{"formula": "YAgSe₂", "sg": "R3̄m", "xc": "HSEsol", "calculated bandgap [eV]": 2.35}
{"formula": "NaPt₂AlO₆", "sg": "C2/m", "xc": "r²SCAN+rVV10", "calculated bandgap [eV]": 2.72}
{"formula": "Ta₄B₂O₁₃", "sg": "C2", "xc": "DFT-PBE", "calculated bandgap [eV]": 3.13}
{"formula": "MnFeF4", "sg": "I41md", "xc": "r²SCAN+rVV10", "calculated bandgap [eV]": 1.29}
{"formula": "Ca3SbP", "sg": "Pm-3m", "xc": "DFT-HSE06", "calculated bandgap [eV]": 1.22}
{"formula": "NaBe₁₃", "sg": "Fm3̄c", "xc": "DFT-r2SCAN", "calculated bandgap [eV]": 0.00}
{"formula": "Ce₂GdAs₂", "sg": "R3̄m", "xc": "DFT-r2SCAN", "calculated bandgap [eV]": 0.00}
{"formula": "WICl₃", "sg": "Immm", "xc": "HSEsol", "calculated bandgap [eV]": 0.93}
{"formula": "Li2AuP", "sg": "C2/c", "xc": "HSEsol", "calculated bandgap [eV]": 0.22}
{"formula": "Li2BeF4", "sg": "Fd-3m", "xc": "DD-r²SCANH", "calculated bandgap [eV]": 15.88}
{"formula": "LuHfNbO₆", "sg": "Pc", "xc": "DFT-HSE06", "calculated bandgap [eV]": 4.87}
{"formula": "NaLuW₂O₈", "sg": "P3̄m1", "xc": "DFT-HSE06", "calculated bandgap [eV]": 6.25}